Computed values

The (101) surface plane of tetragonal Ge1 Se4 Zn2 (space group #121) was studied in DFT-r2SCAN, where its surface energy equals 0.32 J/m2.
Within DFT-PBEsol, the (100) surface plane of orthorhombic Au1 Sc2 (space group #62) is found to have a surface energy of 1.49 J/m2.
The (310) surface of Nb5SiB2 (space group I4/mcm) was studied in DFT-r2SCAN, where its surface energy equals 2.98 J/m2.
Within DFT-r2SCAN, the (101) surface plane of monoclinic Cu2 S2 Se2 Si1 Zn1 (space group #7) is found to have a surface energy of 0.48 J/m2.
Within DFT-r2SCAN, the (20-1) surface of Co4RuGa (space group C2/m) is found to have a surface energy of 2.11 J/m2.
The (01-15) surface plane of palmierite-type Ba3Nb2O8 (space group #166) was studied in DFT-r2SCAN, where its surface energy equals 0.63 J/m2.
The (100) surface plane of rock salt LaSe was studied in DFT-r2SCAN, where its surface energy equals 0.54 J/m2.
The (30-31) surface plane of hexagonal Ga2 La1 Pt3 (space group #191) was studied in DFT-r2SCAN, where its surface energy equals 1.31 J/m2.
The (210) surface plane of cubic Cd1 N1 Tm3 (space group #221) was studied in DFT-r2SCAN, where its surface energy equals 1.54 J/m2.
The (100) surface of ErAsO4 (space group I41/amd) was studied in DFT-r2SCAN, where its surface energy equals 0.73 J/m2.
Within DFT-r2SCAN, the (111) surface plane of monoclinic Ag1 Al7 O48 Y24 (space group #8) is found to have a surface energy of 1.41 J/m2.
Within DFT-r2SCAN, the (011) surface plane of orthorhombic Li1 N2 Nb1 (space group #62) is found to have a surface energy of 0.85 J/m2.
The (221) surface plane of A15 Cr3Ir was studied in DFT-r2SCAN, where its surface energy equals 2.49 J/m2.
Within DFT-r2SCAN, the (100) surface of Mg3ScO4 (space group Pm-3m) is found to have a surface energy of 0.45 J/m2.
The (11-20) surface plane of rhombohedral In1 Sb1 Te1 Zn1 (space group #160) was studied in r²SCAN+rVV10, where its surface energy equals 0.46 J/m2.
Within DFT-r2SCAN, the (100) surface plane of monoclinic ordered Zr0.5Ti2.5N2 (space group #12) is found to have a surface energy of 1.67 J/m2.